Simulation summary

* monoclinic TiAu4 in No. 12: RPA@r²SCAN ΔEf -0.23 eV/atom